First-principles data

CH3F adsorbed on Si(100)-(2×1), with one OH and one H on each dimer, and every OH on the same side of the row, coverage 0.85 per nm², intact; HSE06-D3//r2SCAN+rVV10 (remark: not checked against measurements); adsorption energy (negative if bound) -0.31 eV